- In₃Nd₅Ca in P-62m, No. 189, (10-10) facet: r²SCAN E_surf 0.89 J/m²
- ZrAg₂Rb₂S₄ in C222, No. 21: r2SCAN+rVV10 mass density 4.15 g/cm3, formation energy ΔEcp relative to the most competing phases 17 meV/atom, cohesive energy 4.11 eV per atom
- GaLa₃ in Pm-3m, No. 221: GGA-PBEsol modulus of elasticity in shear 22 GPa, Young's modulus E 56 GPa
- Li2CaPt3 in P6/mmm: r²SCAN V/N 16.6 A^3/atom